Computed values

Task: estimate the r2SCAN meta-GGA result for V-phase Nb4Ni4Si7.
Answer: density 6.80 g/cm³, energy above competing phases -9 meV/atom, cohesive energy 5.79 eV/atom and states at Fermi level 0.43 per eV per atom